MoSe6ICl6 [P-1] by r2SCAN+U+rVV10 → electron effective mass m* 4.60 m0
C21H36O8 [P1] by r2SCAN+rVV10 → electron effective mass m* 9.50 m0
BaSi2O2N2 [Cmc21] by r2SCAN → electron effective mass m* 0.67 m0
NaLa2PaN4 [Fmm2] by r2SCAN → electron effective mass m* 0.68 m0
C14H15AlBCl4NO2 [P-1] by r2SCAN+rVV10 → electron effective mass m* 16.00 m0
C4H6AgN3 [Pna21] by r2SCAN+rVV10 → electron effective mass m* 1.20 m0
2H-CrS2 [P63/mmc] by r2SCAN+rVV10 → electron effective mass m* 3.90 m0
BaHfS3 [R-3] by r2SCAN+rVV10 → electron effective mass m* 1.10 m0